DFT results

We ran r²SCAN+rVV10 on the reaction Si-H* + Ni(iPr-amd)2 → Si-Ni(iPr-amd)* + HiPr-amd (ligand exchange on a hydrogen-ended surface; iPr-amd = N,N'-diisopropylacetamidinato) on Si(100)-(2×1)-H with singly H-terminated dimer atoms (1.18 nm² slab cell) and found that its Ni-Si bond length of the newly formed bond in the product is 2.26 angstrom.